DFT results

| Compound | Case | Functional | Remark | Result |
|---|---|---|---|---|
| bare, siloxane-bridged (0001) surface of α-quartz SiO2 | reaction NH3 → NH2* + H* (dissociative adsorption), A_cell = 1.44 nm² | r²SCAN+rVV10 | not checked against measurements; another bond may react more easily; may be largely strain | ΔE from reactants at infinite separation to product 1.67 eV |
| dissociation of Ni(CH3CH(CH3)NC(CH3)NC(CH3)CH3)* into Ni* and CH3CH(CH3)NC(CH3)NC(CH3)CH3* on Al-terminated NiAl(100) | - | r²SCAN+rVV10//rev-vdW-DF2 | this method puts whole depositions too far uphill | ΔE of reaction with adsorbates at infinite separation -0.11 eV |
| CHCCH(CH)O* → CHCHO* + CHC* on Rh(100) | - | optB88-vdW//rev-vdW-DF2 | not checked against measurements | ΔE of reaction with adsorbates at infinite separation -0.88 eV |
| reaction iPr-amd* → CH3CH(CH3)NC(CH3)NC(CH3)CH3* + H* on Al-terminated Ni2Al3(10-11) | iPr-amd: N,N'-diisopropylacetamidinate | rev-vdW-DF2 | not checked against measurements | ΔE of reaction with adsorbates at infinite separation -0.14 eV |
| step in which adsorbed WCl6 and adsorbed H react to give adsorbed WCl5 and adsorbed HCl on W(110) | - | r²SCAN+rVV10//rev-vdW-DF2 | this method puts whole depositions too far uphill | ΔE of reaction with adsorbates at infinite separation -1.48 eV |
| SiH3CH3* → SiH2CH3* + H* step on NiSi(111) with Ni/Si termination and a dmap precoverage of 1.9 nm⁻² | 1.54 nm² cell, dmap: 1-dimethylamino-2-propoxide | rev-vdW-DF2 | not checked against measurements; an adsorbed state may be short-lived; the layer rearranges into a lower form than its reference; the layer has a lower arrangement that the search missed | ΔE of reaction with adsorbates at infinite separation -1.19 eV |
| step in which adsorbed CHC and adsorbed O react to give adsorbed C2 and adsorbed OH on Ir(100) | - | rev-vdW-DF2 | not checked against measurements | ΔE of reaction with adsorbates at infinite separation 0.71 eV |
| bare GaN(000-1)-2×2 surface with Ga adatoms | reaction PH3(g) → PH2* + H* (dissociative adsorption; PH2 goes to the Ga adatom and H to the N rest atom) at an adatom and the nearest rest atom (bare Ga and bare N), in-plane supercell area 1.05 nm² | HSE06-D3(BJ)//r²SCAN+rVV10 | not checked against measurements | overall reaction energy, from the separated reactants to the product -3.52 eV |
| the reaction Mo((CH3)3CNH)((CH3)3CN)(NH2)* → Mo((CH3)3CNH2)((CH3)3CN)(NH)* on Mo/N-terminated β-Mo2N(001) | - | rev-vdW-DF2 | this method puts whole depositions too far uphill; the program warned about an electronic state | ΔE of reaction with adsorbates at infinite separation 0.70 eV |
| bare Ru(0001) facet | reaction AlHMe2 → AlMe2* + H* (dissociative adsorption), in-plane supercell area 1.01 nm² | RPBE//r²SCAN+rVV10 | not checked against measurements | reaction energy ΔE, separated reactants → product, at the most favorable site found -1.81 eV |
| the reaction SiHCl3* → SiHCl2* + Cl* on Si-terminated tetragonal WSi2(112) precovered with 4.8 CH3 per nm² | 1.24 nm² cell | RPBE//rev-vdW-DF2 | not checked against measurements; the surface itself rearranges; the layer rearranges into a higher form than its reference, and a lower one may exist | ΔE of reaction with adsorbates at infinite separation 1.73 eV |
| surface reaction CH3CH2OH_ads → CH3CHOH_ads + H_ads on Mo(110) with 4.5 × 10¹⁴ cm⁻² of preadsorbed N(CH3)2 | slab cell with a surface area of 1.12 nm² | rev-vdW-DF2 | not checked against measurements; the layer rearranges into a higher form than its reference, and a lower one may exist | ΔE of reaction with adsorbates at infinite separation -0.22 eV |
| reaction Zr(Cp)* + H* → Zr* + CpH* on Al-terminated D023-ZrAl3(110) | - | optB88-vdW//rev-vdW-DF2 | this method puts whole depositions too far uphill | ΔE of reaction with adsorbates at infinite separation 2.15 eV |
| HCOO* dissociation to HCO* + O* at the (111) surface of platinum | - | optB88-vdW//rev-vdW-DF2 | not checked against measurements | ΔE of reaction with adsorbates at infinite separation 0.76 eV |
| otherwise unpassivated InN(10-10) surface | reaction Al(CH3)2* + H* → AlCH3* + CH4(g) (elimination from an adsorbed fragment; the group's CH3 leaves with the other site's H) at two bonded surface atoms (In-H and N-Al(CH3)2), in-plane supercell area 1.61 nm² | RPBE//r²SCAN+rVV10 | not checked against measurements; the initial surface has a lower form; the surface rearranged as it relaxed | reaction energy to the separated products -0.77 eV; reaction energy with products still adsorbed -0.61 eV |
| amorphous Si2N2O with 1.7 NH2, 3.4 OH and 3.4 NH per nm² | reaction NH2* + H2O → OH* + NH3 (surface group's replacement), A_cell = 1.18 nm² | HSE06-D3(BJ)//r²SCAN+rVV10 | not checked against measurements; its edge-sharing tetrahedra may be unusually reactive; one patch of a glass that a learned potential made | reaction energy with reactants and products at infinite separation -0.22 eV; net energy change for adsorption plus surface reaction, starting from separated reactants and excluding product desorption -0.39 eV; E_des of the gas-phase product 0.17 eV |
| As2Se3 in non-crystalline form | reaction As-As + HCl → As-Cl + H-As of one molecule with one As-As bond, at one 2.53 Å bond picked for a low product, with the attacked As bonded to 2 Se and 1 As, and the leaving As to 1 Se and 2 As at angles of 85° and 95° to the bond | r²SCAN+rVV10 | this method missed its lab check on reaction energies; a learned potential made the glass | energy of reaction from the separated gas molecule and glass, negative when energetically favored -0.10 eV |
| bond-breaking step that turns adsorbed SiI2 into adsorbed SiI plus iodine adatom on Co/Si-terminated CoSi2(110) | - | optB88-vdW//rev-vdW-DF2 | not checked against measurements; an adsorbate has partly split | ΔE of reaction with adsorbates at infinite separation -0.44 eV |
| β-Si3N4(0001) (NH2: 6.0 nm⁻², NH: 6.0 nm⁻²) | etch step (*N)2(*NH)Hf(NH2) + HCl(g) → (*N)2(*NH)HfCl + NH3(g) (HCl replacing NH2; Hf in place of the reacting Si atom; the site also has a dative bond to *NH), A_cell = 1.50 nm² | rev-vdW-DF2//r²SCAN+rVV10 | not checked against measurements | ΔE_rxn with reactants and products at infinite separation -1.40 eV; energy of reaction from infinitely separated reactants to surface-bound products prior to desorption -1.79 eV; desorption energy E_des of the volatile product 0.39 eV |
| the reaction RuH2* + H* → RuH* + H2* on Al/Ru-terminated RuAl(110) | - | optB88-vdW//rev-vdW-DF2 | this method puts whole depositions too far uphill | ΔE of reaction with adsorbates at infinite separation 0.29 eV |
| H/Ge(100)-(2×1) with H-Ge-Ge-H dimers | etch step (*Ge)2(*GeH)GeF + F2(g) → (*Ge)(*GeH)GeF2 + *GeF (F2 breaking the Ge-Ge back bond), A_cell = 1.28 nm² | rev-vdW-DF2//r²SCAN+rVV10 | not checked against measurements | energy of the product state with respect to the non-interacting reactants -5.66 eV |
| the reaction SiI2CH3* → SiICH3* + I* on Si/Ti-terminated Ti5Si3(0001) | - | rev-vdW-DF2 | not checked against measurements; the program warned about an electronic state | ΔE of reaction with adsorbates at infinite separation -1.24 eV |
| CH3NCH* → CH2NCH* + H* on Si-terminated IrSi(011) (b < a < c) with 7.6 Si nm⁻² preadsorbed | slab cell with a surface area of 1.57 nm² | r²SCAN+rVV10//rev-vdW-DF2 | not checked against measurements | ΔE of reaction with adsorbates at infinite separation 0.33 eV |
| reaction H2* → 2 H* on Al-terminated θ-CuAl2(001) precovered with 7.5 I per nm² | slab cell with a surface area of 1.46 nm² | r²SCAN+rVV10//rev-vdW-DF2 | not checked against measurements; the surface itself rearranges; may include a further rebuilding of the surface | ΔE of reaction with adsorbates at infinite separation 0.08 eV |
| (100)-oriented Si0.5Ge0.5 with a 2×1 surface whose dimer atoms each carry one H | etch step H(g) → H (on the site's neighbour Si), with the surface's Si-Si parted (the first reaction of H• near the Ge-Si back bond of (*Ge)(*Si)(*SiH)GeH), near the site: one Si that starts bonded to Si at 2.34, Si at 2.36, Si at 2.39 and Ge at 2.40 Å, 1.22 nm² cell | HSE06-D3(BJ)//r²SCAN+rVV10 with a ωB97M-V cluster correction | not checked against measurements; one random arrangement of the alloy | energy of the product state with respect to the non-interacting reactants -0.97 eV |
| the reaction Co(CO)2(NO)* → Co(CO)2* + NO* on Co(0001) | - | r²SCAN+rVV10//rev-vdW-DF2 | this method puts whole depositions too far uphill; a ligand is bound by another atom than usual | ΔE of reaction with adsorbates at infinite separation 0.13 eV |
| GaF3(01-12) with an extra GaF3 formula unit | ligand transfer F* + Hhfac → hfac* + HF, which hands hfac to the added Ga atom (originally bonded to 6 F), 2.01 nm² slab cell | r²SCAN+rVV10 | not checked against measurements; a surface atom is also pulled from its site | reaction energy from the most strongly bound state found to the separated products 1.51 eV |
| GeS2 in non-crystalline form | reaction S-S + HBr → S-Br + H-S of one molecule with one S-S bond, at a single 2.05 Å bond chosen to give a low transition state, with the attacked S bonded to 1 S and 1 Ge and the departing S bonded to 1 S and 1 Ge at 101° to the bond | PBE0-D3(BJ) on r²SCAN+rVV10 geometries | the same calculation in r2SCAN+rVV10 missed its lab check on reaction energies; a learned potential made the glass | energy of reaction from the separated gas molecule and glass, negative when energetically favored -0.27 eV |
| the reaction Ti(CH3)Cl3* + Al* → Ti(CH3)Cl2* + AlCl* on Al-terminated Al3Ti(110) | - | RPBE//rev-vdW-DF2 | this method puts whole depositions too far uphill | ΔE of reaction with adsorbates at infinite separation -0.10 eV |